First-principles data

| Formula | Symmetry | Case | Functional | Remark | Result |
|---|---|---|---|---|---|
| amorphous InGaZnO4 (cooled at 270 K/ps) | - | O atom (bonded to 2 Ga and 1 Zn at 1.85 to 1.94 Å), defect-free, quenched sample 6 | r2SCAN | such values missed their lab check; a learned potential made the glass | ¹⁷O quadrupole coupling C_Q (eQV_zz/h) 5.09 MHz; quadrupolar asymmetry 0.37 |
| α-quartz SiO₂ | P3₂21 | pair made of an aluminum atom occupying a silicon lattice site and interstitial fluorine, charge +1, spin 1/2, about C1 symmetry, nucleus: O with 2 Si at 1.59 to 1.63 Å, 2.62 Å from the atom with the most spin | PBEsol on HSE06 geometries | a lower, rearranged state exists; HSE06, which gave the structure, may spread the hole too far | Fermi contact hyperfine coupling a_iso of ¹⁷O -0.18 MHz; ¹⁷O dipolar hyperfine coupling T (A∥ = a_iso + 2T) -4.50 MHz; ¹⁷O quadrupole coupling constant -4.94 MHz; integrated spin magnetization in the atom's Voronoi volume 0.027 electrons |
| adsorbed Pd cluster of size n = 2 on Ru(0001) | - | lowest-energy flat-lying configuration | r2SCAN+rVV10 | - | minimum Pd-Pd interatomic distance in the cluster 2.75 Å; d_min to surface Ru 2.57 Å; Q_Bader of the cluster -0.32 e; Σm_Hirshfeld over the cluster atoms (spin only) 0.0 μ_B; cluster adhesion energy referenced to the unrelaxed gas-phase cluster in its supported shape (positive means bound) 7.16 eV |
| amorphous HfO2 with 6.7 OH per nm² | - | N,N-dimethylaniline adsorbed, 1.19 nm² cell | transition-state theory on optB88-vdW//r2SCAN+rVV10 | not checked against measurements; one patch of a glass that a learned potential made | Arrhenius desorption activation energy of the intact molecule at 250 °C 1.13 eV; lg(k_des/s⁻¹), molecular desorption, T = 150 °C 5.3; lg(k_des/s⁻¹), molecular desorption, T = 250 °C 7.8; lg(k_des/s⁻¹), molecular desorption, T = 350 °C 9.6; lg(k_des/s⁻¹), molecular desorption, T = 450 °C 10.8 |